Simulation summary

methylated amorphous SiO2 with 2.8 Si-CH3/nm² and 1.4 OH/nm² (model of SiOCH), reaction O-H* + Ge2H6 → O-GeH3* + GeH4, 1.45 nm² cell, gas at 10 Pa by transition-state theory on ωB97M-V//r²SCAN+rVV10 (remark: r2SCAN+rVV10 missed its lab check on sticking probabilities; one patch of a glass that a learned potential made; the slab may have a lower form; with estimated vibrations) → log₁₀ of the net reaction rate per surface site (s⁻¹) at 150 °C, side reactions ignored -20.6, log₁₀ of the net reaction rate per surface site (s⁻¹) at 250 °C, side reactions ignored -16.6, log₁₀ of the net reaction rate per surface site (s⁻¹) at 350 °C, side reactions ignored -13.8, log₁₀ of the net reaction rate per surface site (s⁻¹) at 450 °C, side reactions ignored -11.8
amorphous Si3N4 surface with 4.3 NH2 nm⁻² and 4.3 NH nm⁻², reaction BuNH2 → C4H11N* (in which the surface's N-Si bond parts; BuNH2 = butylamine), 1.16 nm² cell, gas at 10 Pa by transition-state theory on r²SCAN+rVV10 (remark: this method missed its lab check on sticking probabilities; its edge-sharing tetrahedra may be unusually reactive; one patch of a glass that a learned potential made; other bonds change too; the product can fall back, so it assumes a further step that takes 1 s; the slab has a lower form) → log₁₀ of the net reaction rate per surface site (s⁻¹) at 150 °C, side reactions ignored -3.3, log₁₀ of the net reaction rate per surface site (s⁻¹) at 250 °C, side reactions ignored -2.9, log₁₀ of the net reaction rate per surface site (s⁻¹) at 350 °C, side reactions ignored -3.4, log₁₀ of the net reaction rate per surface site (s⁻¹) at 450 °C, side reactions ignored -4.9
clean Ru(0001), reaction [C2H5O]* + MoO2Cl2 → Cl* + [C2H5O]MoO2Cl at a full inhibitor layer of ethanol (bound by EtOH → C2H5O* + ½ H2; 5.7 per nm²), 1.57 nm² cell, gas at 10 Pa by transition-state theory on optB88-vdW//r²SCAN+rVV10 (remark: not checked against measurements; a higher saddle may lie on the way; a lower path may exist; from a constrained structure, not a true saddle; the adsorbed precursor is ionized, so this holds only at about one per cell; the top may be a constrained point on the way into the layer; with estimated vibrations) → log₁₀ of the net reaction rate per surface site (s⁻¹) at 250 °C, side reactions ignored 0.5, log₁₀ of the net reaction rate per surface site (s⁻¹) at 400 °C, side reactions ignored 0.3, log₁₀ of the net reaction rate per surface site (s⁻¹) at 550 °C, side reactions ignored 0.2
bare W(110), reaction MoCl5 → MoCl4* + Cl* at a full inhibitor layer of acetic acid (bound by AcOH → C2H3O2* + ½ H2; 7.4 per nm²), less one molecule per cell,, 1.48 nm² cell, gas at 10 Pa by transition-state theory on optB88-vdW//r²SCAN+rVV10 (remark: not checked against measurements; a product has no bond to the surface, and might desorb; each molecule is taken to wait as the bound ion; the adsorbed precursor is ionized, so this holds only at about one per cell; the inhibitors move aside, over an unknown barrier; the product can fall back, so it assumes a further step that takes 1 s; with estimated vibrations) → log₁₀ of the net reaction rate per surface site (s⁻¹) at 250 °C, side reactions ignored -4.1, log₁₀ of the net reaction rate per surface site (s⁻¹) at 400 °C, side reactions ignored -3.6, log₁₀ of the net reaction rate per surface site (s⁻¹) at 550 °C, side reactions ignored -5.1